Computed values

Formula & Space group & Method & Remark & Result \\
\hline
LuSbSe & I4/mmm & PBEsol & - & ρ_calc 8.780 g/cm3; average nearest-neighbor distance ⟨dNN⟩ 2.833 Å; lattice parameter a 4.051 Å; lattice parameter c 17.32 Å; ⟨dNN⟩ (Lu site, 9-fold coordination) 3.080 Å \\
V5S4 & I4/m & PBEsol & - & average DOS within approximately ±0.2 eV of the Fermi level 0.601 states/eV per atom \\
Zr3Pt4P4 & I-42m & PBEsol & - & bulk elastic modulus 133 GPa \\
Ti6BP2 & P-62m & HSE06 & without LO-TO splitting & highest Γ-point phonon frequency 625 1/cm \\
ScInZr2B4 & Cmmm & HSE06 & - & formation enthalpy 0.16 eV per atom \\
CaCdHgF6 & Imm2 & DD-PBE0 & - & calculated energy band gap 6.75 eV \\
full-Heusler TiFe2Ge & - & PET-OMat-S (machine-learned potential) & - & frequency of the lowest Γ-point optical mode (negative values denote imaginary frequencies) 233.9 1/cm \\
Cu2CrBr6 & R-3 & PBEsol & doubtful: it includes the strain energy of another functional's geometry & formation enthalpy -0.67 eV per atom \\